Calculated properties

We ran DD-RSH-CAM on the point defect Hf_Zr in ferroelectric orthorhombic zirconium dioxide (remark: a further charge may be stable) and found that its only stable charge state is 0.00 e. When the reaction Ru(CH2CHCHCH2)(PhEt)* → Ru(CH2CHCHCH)(PhEt)* + H* on Ru(10-15) precovered with 1.2 PhEt per nm² (1.69 nm² cell, PhEt: ethylbenzene) is calculated with rev-vdW-DF2 (remark: this method missed its lab check on clean surfaces' barriers), the E_a,app (from the gas-phase reactant) is -4.56 eV. When Fe on Hf's site in HfSiO4 (space group I41/amd) (net spin 6 μB at charge 0 and 5 μB at charge -1) is calculated with HSE06 hybrid DFT (remark: the spin is unsure), the ΔQ (0/-1) is 3.11 amu^½ Å and the maximum displacement of any atom between the q = 0 and q = -1 geometries is 0.28 Å. We ran r2SCAN molecular dynamics on one impact of a neutral 15 eV Ar atom on freely suspended single-layer graphene (normally incident on a substrate at 0 K, aimed 0.1 Å off the center of the widest hollow among the outermost atoms, along a line 1.32 and 1.36 Å from two top-layer carbon atoms, depths from the outermost substrate atom, negative on the vacuum side) (remark: one trajectory, not a mean) and found that its distance of the incident particle from the nearest target atom 1.3 fs into the simulation is 3.45 Å, its distance of the incident particle from the nearest target atom 9 fs into the simulation is 2.86 Å, its distance of the incident particle from the nearest target atom 16.9 fs into the simulation is 2.34 Å, its distance of the incident particle from the nearest target atom 27.4 fs into the simulation is 2.07 Å, its distance of the incident particle from the nearest target atom 32.5 fs into the simulation is 2.16 Å and its distance of the incident particle from the nearest target atom 63.7 fs into the simulation is 3.42 Å. We ran rev-vdW-DF2 on an adatom of Cl on free-standing monolayer ZrNCl (β) (remark: not checked against measurements) and found that its neutral defect formation energy referenced to Cl2 gas is 1.05 eV. We ran HSE06 hybrid DFT on Ge_Si–Mg_Si in 4H-silicon carbide (space group #186) (hk configuration on Si sites, total magnetic moment 1 μ_B for q = -1 and 0 μ_B for q = -2) (remark: the pair isn't bound at some charges; such values missed their lab check) and found that its Franck–Condon relaxation energy in charge state -1 after a vertical transition from charge state -2 is 0.33 eV, its Huang–Rhys factor in charge state -1, starting from the geometry of charge state -2 is 5.1, its ħω_eff, charge state q = -1, along the -1/-2 configuration coordinate is 56 meV, its Franck–Condon relaxation energy in charge state -2 after a vertical transition from charge state -1 is 0.40 eV, its Huang–Rhys factor in charge state -2, starting from the geometry of charge state -1 is 5.6 and its ħω_eff, charge state q = -2, along the -1/-2 configuration coordinate is 63 meV. We ran PBEsol on r2SCAN+rVV10 geometries on FE PbTiO3 (tetragonal, P4mm, (001) orientation) between the Ru-terminated faces of two RuAl(001) electrodes shorted together (16 cation planes thick, TiO2 bottom and PbO top terminations, RuAl electrodes in the CsCl structure coherently strained to the film, atomically sharp monodomain model, upward polarization (toward the top interface)) (remark: the same calculation in HSE06 missed its lab check; the electrode is strained by up to 8.0%) and found that its n-type Schottky barrier with polarisation pointing away from the interface is 0.59 eV, its electron SBH at the interface on the head side of the polarization vector is 0.40 eV, its depth of the valence-band maximum below the electrode Fermi level (P away from the interface) is 1.10 eV and its E_F − E_V at the interface that the polarisation points towards is 1.29 eV. We ran DFT (PBEsol) on the band of the rock of CH3 bonded to C (mixed with the C-C stretch of CH3 bonded to C; the 3rd highest in wavenumber of 5 such; 5 modes per cell) at the reacting site after the step Si-H* + Mo(NtBu)2(NMe2)2 → Si-Mo(NtBu)2(NMe2)* + HNMe2 on H-saturated Si(100)-2×1 (two H per dimer, one on each Si) (A_cell = 1.2 nm²) (remark: the product may have lower forms) and found that its ω_harm (intensity-weighted mean) is 900 1/cm. When the etch step (*Ge)GeF3 + HF(g) + NH3(g) → *GeH + GeF4(g) + NH3(g) (HF breaking the last Ge-Ge back bond, with NH3 as the proton's relay; once the site has reacted with 2 HF) on H-terminated Ge(111) (one H per surface Ge atom) (1.25 nm² slab model) is calculated with RPBE//r2SCAN+rVV10 (remark: r2SCAN+rVV10 missed its lab check on barriers; a higher saddle may lie on the way; a lower path may exist; the saddle covers only a later part of the step), the activation barrier relative to the adsorbed reactants is 1.10 eV and the ΔE‡ measured from the separated reactants is 0.54 eV. When an O atom (bonded to 2 In and 2 Zn; 2.69 Å from the defect) at an O vacancy (charge 0; the missing O was bonded to 2 In and 2 Zn; nearest metals In at 1.4 Å, Zn at 1.7 Å, In at 2.6 Å, Zn at 2.7 Å and Zn at 3.0 Å) in amorphous In-Zn mixed oxide with a molar In-to-Zn ratio of 1:1 is calculated with r2SCAN meta-GGA (remark: such values missed their lab check; a learned potential made the glass; it may ionize in a larger cell; the sign means little, as η is near 1), the ¹⁷O quadrupole coupling constant (C_Q) is 2.91 MHz and the η_Q is 0.98. When a free-standing (0001) film of hexagonal La2O3, space group P-3m1, 6 cation layers thick (indexed on a 3.9 × 3.9 × 6.1 Å cell, 2×2 cell, bare, doped with 2 N for O and 1 O vacancy per 53 Å² cell, dopants in the second cation layer) is calculated with LDA on r2SCAN+rVV10 geometries (remark: not checked against measurements), the N dopant formation energy with NH3 as the source and H2O as the sink is 3.836 eV per N and the doping-induced change in the vacuum level difference (dopant-side surface minus opposite surface) is -0.42 eV. When a regular Ga-O bond in the near-interface region of SiO2 on the polar surfaces of GaN (0.0 Å into the GaN from interface 1, the Ga face, (0001), of GaN against SiO2, total charge 0, reaction: Ga-O + H2O → Ga-OH + H-O) is calculated with r2SCAN+rVV10 (remark: one path at one site in one model; the end is hardly a minimum; not checked against measurements), the activation energy for the reverse reaction, E_a,r is 0.00 eV and the energy of reaction (final minus initial state) is 0.13 eV. We ran DD-r2SCAN on the point defect Re_Cd in zinc blende cadmium telluride (space group #216) (total spin moment of 0 μB in the +1 charge state and 1 μB in the 0 charge state, with a metastable structure in the 0 charge state) (remark: a lower electronic state was found; such values missed their lab check) and found that its vertical photoluminescence energy for electron capture at charge +1 is 0.19 eV, its vertical photoionization energy for electron emission from charge state 0 is 0.69 eV, its E_em^vert (h⁺ capture, initial q = 0) is 1.11 eV and its vertical photoionization energy for hole emission from charge state +1 is 1.61 eV. When dissociation of adsorbed AlI into adsorbed Al and I on Al/Co-terminated CoAl(110) precovered with 5.5 P per nm² (lateral cell area: 0.91 nm²) is calculated with harmonic transition-state theory on r2SCAN+rVV10//rev-vdW-DF2 (remark: the same calculation in rev-vdW-DF2 missed its lab check on clean surfaces' barriers; the energy of spin polarization is rev-vdW-DF2's; the program warned about an electronic state; the slab's lower magnetic state isn't used), the log10(k_f/s⁻¹) at 200 °C is -0.6, the log10(k_f/s⁻¹) at 300 °C is 1.6 and the log10(k_f/s⁻¹) at 400 °C is 3.2. When gaseous AlH(NEt2) (name: (diethylamido)hydridoaluminium) is calculated with G0W0@ωB97X-D3(BJ)//ωB97X-D3(BJ) (remark: not checked against measurements), the electron binding energy of occupied level 7, numbered downward from the highest with degenerate levels taken together is 12.8 eV, the electron binding energy of occupied level 8, numbered downward from the highest with degenerate levels taken together is 13.1 eV, the electron binding energy of occupied level 9, numbered downward from the highest with degenerate levels taken together is 13.6 eV, the electron binding energy of occupied level 10, numbered downward from the highest with degenerate levels taken together is 13.9 eV, the electron binding energy of occupied level 11, numbered downward from the highest with degenerate levels taken together is 14.5 eV and the electron binding energy of occupied level 12, numbered downward from the highest with degenerate levels taken together is 15.6 eV. When an In atom (bonded to 4 O; 3.10 Å from the defect) at interstitial H (charge -1; as H on metal; nearest metals Zn at 1.7 Å, In at 2.0 Å, Zn at 2.5 Å, In at 3.1 Å and In at 3.3 Å) in amorphous In-Zn oxide (In:Zn = 2:1) is calculated with HSE06 on r2SCAN geometries (remark: such values missed their lab check, which had only other elements; a learned potential made the glass; usually not the lowest form at this charge; includes a lasting rearrangement of the glass), the ¹¹⁵In quadrupole coupling C_Q (eQV_zz/h) is 249 MHz. We ran r2SCAN+rVV10 on As adsorbed on free-standing single-layer 2H-MoS2 (remark: the same atoms are lower as another defect; not checked against measurements) and found that its E_f(q = 0), referenced to bulk As is 2.58 eV. When the reaction Si-O + NH3 → Si-NH2 + H-O of one molecule with one Si-O bond in ZrSiO4 glass (product end of the path, representative 1.68 Å Si–O bond, Si with 4 O, departing O with 2 Si and 1 Zr at 87° and 123° to the bond) is calculated with r2SCAN+rVV10 (remark: a learned potential made the glass; other bonds change too), the net Bader charge of the silicon atom under attack is 3.20 e, the partial charge (Bader) on the leaving O is -1.50 e, the net Bader charge on the reacting molecule's N is -1.62 e and the Bader charge on the transferred H atom is 0.68 e. We ran r2SCAN on HSE06 geometries on Ga_Al–Hf_Al in theta-aluminum oxide (charge 0, spin 1/2, on the Al site with 4 O at a mean 1.77 Å and the Al site with 6 O at a mean 1.93 Å, about C1 symmetry, nucleus: Ga with 4 O at 1.86 to 1.87 Å, part of the defect, 2.93 Å from the atom with the most spin) (remark: this charge is never the stable one) and found that its ⁶⁹Ga quadrupole coupling constant is 15.5 MHz and its spin density integrated over the atom's Voronoi cell is 0.167 electrons. When an O atom (bonded to 2 Ga and 1 Zn; 3.20 Å from the defect) (the lower in shift of 2 such) at an O vacancy (charge 0; the missing O was bonded to 2 Ga and 1 Zn; nearest metals Zn at 1.6 Å, Ga at 1.7 Å, Ga at 1.7 Å, Ga at 3.2 Å and Ga at 3.7 Å) in amorphous Ga-Zn mixed oxide with a molar Ga-to-Zn ratio of 5:1 is calculated with r2SCAN meta-GGA (remark: not checked against measurements; a learned potential made the glass; with the core hole its sign may differ), the O 1s binding energy shift in the initial-state approximation, relative to the O mean in the pristine film is -0.30 eV and the O 1s BE shift (initial state only, same atom, defective minus pristine) is -0.24 eV. We ran r2SCAN+rVV10 on the reaction Al-O + H2 → Al-H + H-O of one molecule with one Al-O bond in amorphous Zr2Al2O7 (at one 1.81 Å bond picked for a low transition state, with the attacked Al bonded to 5 O, and the leaving O to 1 Al and 2 Zr at angles of 101° and 125° to the bond, at the transition state) (remark: a learned potential made the glass; other bonds change too; the attacked bond doesn't fully break) and found that its net Bader charge of the aluminum atom under attack is 2.51 e, its partial charge (Bader) on the leaving O is -1.38 e, its Bader charge on the attacking H atom of the molecule is -0.58 e and its Bader charge on the transferred H atom is 0.46 e. When a surface Ta atom (bonded to H and 10 Ta; level with the adsorbate-free surface's top heavy atom; one of 4 alike) beside reacted SiH4 (split into SiH (on Ta) and 3 × H (on Ta)) on uncovered (110) face of tantalum (coverage = 0.81/nm2) is calculated with r2SCAN+rVV10 (remark: other products may be lower), the Ta–H bond length is 1.99 Å, the shortest Ta-Ta bond distance is 2.78 Å and the longest Ta–Ta bond length is 3.30 Å. We ran r2SCAN+rVV10 on non-polar orthorhombic (Pbcn) Hf0.5Zr0.5O2 with Mg on 3.12% of the cation sites and W on 3.12% of the cation sites (stress-free, one quasi-random Hf15Zr15MgWO64 cell) (remark: not checked against measurements) and found that its total energy relative to the ferroelectric orthorhombic phase (Pca21) is 66.3 meV per formula unit. When the band of the O-H stretch of weakly hydrogen-bonded OH bonded to Si (the lower in wavenumber of 2 such; one mode per cell) at the reacting site before the step O-SiMe3* + AlMe2(OiPr) → O-AlMe(OiPr)* + SiMe4 (earlier: SiMe3(NMe2) binds at O-H and loses NMe2 as HNMe2) on α-cristobalite SiO2(101) with 4.9 single silanols per nm² (1.6 nm² cell) is calculated with DFT (PBEsol) (remark: not checked against measurements; rough, from few k-points), the per-cell infrared absorption intensity summed over x and y in the surface plane is 500 km/mol. When the point defect Os_Hf in m-hafnia (charge +1, spin 3/2, about C1 symmetry, nucleus: Hf with 7 O at 2.04 to 2.21 Å, 3.19 Å from the atom with the most spin) is calculated with PBEsol on HSE06 geometries, the spin density integrated over the atom's Voronoi cell is 0.006 electrons. When Hf on Al's site next to N on O's site in rhombohedral LaAlO3 (space group R-3c) (in its lowest form at each charge) is calculated with DD-r2SCAN (remark: not checked against measurements), the (2+/0) charge transition level above the VBM is 1.77 eV. When a Zn atom (bonded to 4 O; 3.88 Å from the defect) at interstitial H (charge -1; as a hydroxyl; nearest metals Zn at 2.3 Å, In at 2.6 Å, Ga at 2.8 Å, In at 2.9 Å and Zn at 3.0 Å) in amorphous 5:1:3 indium-gallium-zinc oxide is calculated with r2SCAN meta-GGA (remark: such values missed their lab check; a learned potential made the glass; it may ionize in a larger cell; metals trap two of the electrons, and in HSE06 such forms are almost never as stable as charge +1; the sign means little, as η is near 1), the ⁶⁷Zn quadrupole coupling C_Q (eQV_zz/h) is -21.1 MHz and the η_Q is 0.97. When a Ge dangling bond with three O back-bonds plus an added F atom near the interface between GeO2 and Ge(110) (2.0 Å into the a-GeO2 from interface 2) is calculated with HSE06 hybrid DFT (remark: one site in one model; the site was built around H, so may be tight; a lower structure may be missing; not checked against measurements), the binding energy of F relative to a free F atom (positive if bound), charge state 0 before and after binding is 5.01 eV, the energy gained on binding a free fluorine atom when the Fermi level lies at the valence band maximum of germanium is 5.01 eV, the binding energy referenced to a single F atom in vacuum (Fermi level midway between the Ge VBM and CBM, positive for exothermic binding) is 5.01 eV and the energy required to remove F as a free atom with E_F at the bottom of the Ge conduction band is 4.92 eV. We ran transition-state theory with Eckart tunneling on ωB97M-V//ωB97X-D3(BJ) on the protonolysis reaction Al(C2H5)(OH)2(g) + H2O(g) → Al(OH)3(g) + C2H6(g) (remark: this method missed its lab check on rates) and found that its log10 of the high-pressure-limit rate constant (cm³ molecule⁻¹ s⁻¹) at 100 °C is -13.4, its log10 of the high-pressure-limit rate constant (cm³ molecule⁻¹ s⁻¹) at 200 °C is -13.4, its log10 of the high-pressure-limit rate constant (cm³ molecule⁻¹ s⁻¹) at 300 °C is -13.3 and its log10 of the high-pressure-limit rate constant (cm³ molecule⁻¹ s⁻¹) at 400 °C is -13.2. When SF6 adsorbed on Si0.5Ge0.5(100), with OH on each dimer's Si and H on its Ge, on alternate sides of the row (coverage 0.82 per nm², reacted: split into SF4 (unbound) and 2 × F (on Si), 2 S-F bonds opened) is calculated with rev-vdW-DF2//r2SCAN+rVV10 (remark: not checked against measurements; one random arrangement of the alloy; other products may be lower), the reactive adsorption energy from the gas (negative if exothermic) is -3.55 eV. When a single Sn adatom on bare WC(0001), ending in W is calculated with rev-vdW-DF2 (remark: the same calculation in r2SCAN+rVV10 missed its lab check on barriers), the surface migration energy by the hopping mechanism, easiest direction is 0.260 eV. We ran optB88-vdW//rev-vdW-DF2 on MoO2I2* on NH-precovered Mo(321), 12.6 NH nm⁻² (lateral cell area: 1.11 nm²) (remark: the same calculation in rev-vdW-DF2 missed its lab check on clean surfaces; it may split as it lands) and found that its adsorption energy (negative values indicate binding) is -4.14 eV.